Simulation summary

vanadium ditelluride in P-6m2 (biaxially strained by +1% in the (0001) plane) was studied in DFT-HSE06, where its net moment equals 0.33 μB/atom.
half-Heusler SnAuSc was studied in mBJ, where its computed band gap equals 0.26 eV.
InAuO2 in R-3m was studied in BEEF-vdW (remark: without LO-TO splitting), where its top optical phonon equals 578 cm-1.
Within DFT-PBEsol, SnZnCu2S2Se2 in Fmm2 is found to have a volume of 21.0 Å³/atom.
Zn2MgPBr3 in Pm was studied in r²SCAN+rVV10, where its energy of formation equals -1.08 eV/atom.
Within DFT-HSE06, AgTl2AlF6 in Fm-3m is found to have a lattice constant a of 8.598 Å, a density of 6.872 g/cm³, a mean distance to the nearest neighbour of 2.133 Å and a mean distance from Tl to its 12 nearest neighbours of 3.058 Å.
Within MS0, Zn2HgS3 in R3m is found to have a computed smallest direct gap of 1.105 eV.
TiNbVBi in I4/mmm (+0.5% biaxial strain in the (100) plane) was studied in r²SCAN+SOC, where its density of states within about 0.2 eV of the Fermi level equals 0.714 states/eV per atom.
Ta2ZrNbN4 in Pmm2 was studied in DFT-r2SCAN, where its electron-phonon coupling constant λ equals 0.417 and its electrons' mean free path at 300 K equals 5.356 nm.
Sr4CoCuAg2N2 in I4/mmm was studied in r²SCAN+rVV10, where its energy of formation equals -0.41 eV/atom.
Within DFT-PBEsol, CsKH2I4 in I422 is found to have an energy of formation of -0.94 eV/atom.
Within SevenNet-l3i5 (machine-learned potential), Sr2CuO2F2 in I4/mmm (remark: without LO-TO splitting) is found to have a top optical phonon of 572 cm-1.